## Al4P2BiSb (Pmm2), +2.4% uniaxial strain along [010]
PBE+D3(BJ) results
theoretical E_gap: 0.15 eV

## monoclinic Ga5 N6 Sc1 (Cm, No. 8)
PBEsol results
theoretical E_gap: 2.14 eV

## AlGaAs2 (Ima2)
PW91 results
theoretical E_gap: 0.96 eV

## tetragonal O9 Pb3 Sn1 Ti2 (P4mm, No. 99), -1.5% equibiaxial strain in (001)
PBEsol results
theoretical E_gap: 1.61 eV